First-principles data

Compound	Symmetry	Case	Theory	Result	experimental value
ReSSe	R3m	-	PBE+D3(BJ)	mass density 9.132 g/cm3; nearest-neighbor distance averaged over all atoms 2.436 Å; unit-cell parameter a 3.126 Å; length of lattice vector c 19.16 Å; average of the 6 shortest interatomic distances from the Re site 2.472 Å	-
Ga<sub>2</sub>InAs<sub>3</sub>	Cm, #8	-	r²SCAN	mass density 5.380 g/cm3; nearest-neighbor distance averaged over all atoms 2.480 Å	-
GaAl3As4	Pm	-	GGA-PBEsol	mass density 4.087 g/cm3; nearest-neighbor distance averaged over all atoms 2.457 Å	-
rock salt cadmium telluride	-	-	GGA-PBE	mass density 6.927 g/cm3; nearest-neighbor distance averaged over all atoms 3.064 Å; unit-cell parameter a 6.128 Å; average of the 6 shortest interatomic distances from the Cd site 3.064 Å	CdTe (F-43m): density = 5.86 g/cm³ (300 K)
CdBeSeTe	Amm2, #38	-	GGA-PBEsol	mass density 6.125 g/cm3; nearest-neighbor distance averaged over all atoms 2.510 Å; unit-cell parameter a 5.075 Å; unit-cell parameter b 5.341 Å; length of lattice vector c 6.560 Å; average of the 5 shortest interatomic distances from the Be site 2.627 Å	-
Al<sub>4</sub>RhNi<sub>2</sub>Co	Imma, #74	-	GGA-PBEsol	mass density 6.662 g/cm3; nearest-neighbor distance averaged over all atoms 2.485 Å; unit-cell parameter a 5.752 Å; unit-cell parameter b 8.181 Å; length of lattice vector c 8.203 Å	-
CrPO<sub>5</sub>	P4/n, #85	-	GGA-PBEsol	mass density 3.209 g/cm3; nearest-neighbor distance averaged over all atoms 1.543 Å; unit-cell parameter a 5.844 Å; length of lattice vector c 4.938 Å; avg. 1NN shell distance (Cr site) 1.551 Å	-
Cd2Zr2P3Cl3	C2/m	-	PBE+D3(BJ)	mass density 4.488 g/cm3; nearest-neighbor distance averaged over all atoms 2.576 Å; unit-cell parameter a 17.80 Å; unit-cell parameter b 3.747 Å; length of lattice vector c 6.765 Å; β (conventional cell) 95.82 deg	-
In<sub>3</sub>B<sub>5</sub>N<sub>8</sub>	C2, #5	-	GGA-PBE	mass density 4.720 g/cm3; nearest-neighbor distance averaged over all atoms 1.590 Å; unit-cell parameter a 13.20 Å; unit-cell parameter b 4.813 Å; length of lattice vector c 5.767 Å; β (conventional cell) 101.4 deg	-
PtPdSi	F-43m	+1.5% biaxial strain in the (001) plane	GGA-PBEsol	mass density 11.93 g/cm3; nearest-neighbor distance averaged over all atoms 2.461 Å; shortest bond length from Pd to its first coordination sphere 2.461 Å; first-shell Pd bond distance (max.) 2.461 Å; out-of-plane strain normal to (001) -1.937 %	-
SnCdGe2N4	Cm	-	GGA-PBEsol	mass density 6.654 g/cm3; nearest-neighbor distance averaged over all atoms 1.929 Å; unit-cell parameter a 8.846 Å; unit-cell parameter b 5.664 Å; length of lattice vector c 5.163 Å; β (conventional cell) 123.5 deg	-
GaRhLi<sub>2</sub>	F-43m, #216	under biaxial strain of +3% in the (001) plane	GGA-PBEsol	mass density 5.846 g/cm3; nearest-neighbor distance averaged over all atoms 2.584 Å; shortest bond length from Li to its first coordination sphere 2.584 Å; first-shell Li bond distance (max.) 2.584 Å; out-of-plane strain normal to (001) -3.461 %	-